First-principles data

## a Si dangling bond (backed by three Si) near the interface of SiO2 on Si(001) (model 3), 0.9 Å into the Si from interface 2
HSE06 results
remark: one site in one model; one charge is only metastable; this method failed its lab check
defect level (+1/0) above EV of silicon: -0.12 eV
EC − Et (+1/0, Si): 1.25 eV
thermodynamic transition level ε(+1/0) relative to the valence band maximum of amorphous SiO₂: 4.03 eV
trap level (+1/0) below EC of a-SiO₂: 3.45 eV

## Si₀.₅Ge₀.₅(100)-(2×1) with one F per dimer atom, etch step F(g) → F (on its neighbour Si), with the surface's Si-Si parted (the first reaction of F• near the Ge-Si dimer bond of (*Ge)2(*SiF)GeF), 1.22 nm² supercell
r2SCAN+rVV10 results
remark: a structure isn't fully relaxed; its electronic state is in doubt; one random arrangement of the alloy
d(Si–F) of the new bond in the product: 1.61 Å

## baddeleyite-type HfO₂, Sn_{Hf}–Nᵢ pair, charge +2, C1 symmetry, atom: the defect's N, with 2 O and 4 Hf as neighbours
r2SCAN results
highest single-atom vibrational wavenumber with all other atoms frozen: 918 cm⁻¹
second-highest vibrational wavenumber from the single-atom partial Hessian (all other atoms frozen): 762 cm⁻¹
single-atom vibrational frequency in the softest direction with all other atoms frozen: 295 cm⁻¹

## reaction Ir(EtCp)(chd)* → Ir(EtCp)* + chd* on Ir(211), chd: 1,3-cyclohexadiene
harmonic transition-state theory on RPBE//rev-vdW-DF2 results
remark: no saddle was found on the path
log10 k_fwd (s⁻¹) at 200 °C: 7.9
log10 k_fwd (s⁻¹) at 300 °C: 9.0
log10 k_fwd (s⁻¹) at 400 °C: 9.8
log10 kb (s⁻¹ per site, unit coverages) at 300 °C: -6.7
base-10 logarithm of the reactive sticking coefficient at 300 °C: 0.0

## non-crystalline In–Ga–Zn oxide with [In]:[Ga]:[Zn] = 5:1:6, O atom (bonded to 1 In and 3 Zn; 3.47 Å from the defect) at an O vacancy holding two H (charge +2; as one H on metal and a hydroxyl; the missing O was bonded to 2 In and 1 Ga; nearest metals Ga at 1.7 Å, In at 2.1 Å, Zn at 3.2 Å, In at 3.3 Å and Zn at 3.4 Å)
LAK on r2SCAN geometries results
remark: such values missed their lab check; a learned potential made the glass
nuclear quadrupole coupling constant C_Q of ¹⁷O: 2.66 MHz

## non-crystalline In–Ga–Zn oxide with [In]:[Ga]:[Zn] = 1:4:1, Ga atom (bonded to 4 O at 1.80 to 1.87 Å) (the lower in coupling of 2 such), no defects, quench #2
HSE06 on r2SCAN geometries results
remark: such values missed their lab check; a learned potential made the glass
⁷¹Ga quadrupolar coupling constant C_Q: 14.5 MHz

## the reaction CHOH* → CH* + OH* on Co/Si-terminated CoSi(100)
optB88-vdW//rev-vdW-DF2 results
remark: the same calculation in rev-vdW-DF2 missed its lab check
activation energy (Ea) relative to the adsorbed reactant state: 0.74 eV

## bilayer of α-In2Se3-type In2S3 (fourfold side down) on α-In2Se3-type In2S3 (fourfold side up) in AcBbA CbBaC stacking, sites labeled bottom to top, uppercase for anions and lowercase for cations
optB86b-vdW results
remark: not checked against measurements; a layer's own planes slip at some shifts, so it may keep its form only by symmetry
wavenumber of the rigid-layer shear mode: 15.5 cm⁻¹
out-of-plane rigid-layer mode frequency: 24.5 cm⁻¹

## InP (F4̄3m, cubic), isotropic in-plane tensile strain, (100) orientation, out-of-plane lattice spacing optimized
r2SCAN results
perpendicular strain ε⊥ at an in-plane biaxial strain of 12%: -14.8 %
perpendicular strain ε⊥ at an in-plane biaxial strain of 14%: -17.5 %
perpendicular strain ε⊥ at an in-plane biaxial strain of 16%: -20.1 %
perpendicular strain ε⊥ at an in-plane biaxial strain of 18%: -23.0 %
perpendicular strain ε⊥ at an in-plane biaxial strain of 20%: -26.6 %
perpendicular strain ε⊥ at an in-plane biaxial strain of 22%: -30.6 %

## clean Mo(110), Si atom (in SiH; bonded to H, and to 4 Mo of the surface) of reacted SiH2 (split into SiH (on Mo) and H (on Mo)), at a coverage of 0.89/nm²
r2SCAN ΔSCF on r2SCAN+rVV10 geometries results
remark: not checked against measurements; other products may be lower
Si 2p3/2 binding energy shift relative to Si bonded to 2 H in gas-phase SiH₂, with the work function of the adsorbate-free surface added: -5.02 eV
initial-state Si 2p3/2 CLS vs Si bonded to 2 H in SiH₂(g), after adding Φ of the adsorbate-free surface: -0.47 eV
screening contribution to the Si 2p3/2 binding energy shift with respect to Si bound to 2 H in gaseous SiH₂, with the work function of the adsorbate-free surface added: -4.55 eV

## α-cristobalite SiO2(101) with 4.9 single silanols per nm², reaction O-WCl4* + SiH4 → O-WHCl3* + SiH3Cl (ligand swap with a co-reactant; following O-H* + WCl5 → O-WCl4* + HCl; the grafted W is bonded to one O and one OH of the surface), 1.63 nm² cell
r2SCAN+rVV10 results
R(W-H) in the transition-state geometry, new bond: 1.80 Å
R(Si-Cl) in the transition-state geometry, new bond: 2.38 Å
d(H–Si) at the TS (bond cleaved): 1.70 Å
d(W–Cl) at the TS (bond cleaved): 2.52 Å
lower bound on ν‡ (imaginary mode, absolute value): 202 cm⁻¹

## GaN:Ca,Zr (12.5 and 12.5 cat%, respectively), layered hexagonal structure with the layers fixed flat, zero external stress, random alloy modelled by one Ga₃₆Ca₆Zr₆N₄₈ SQS
PBEsol results
remark: not checked against measurements
a: 3.453 Å
lattice constant c: 4.687 Å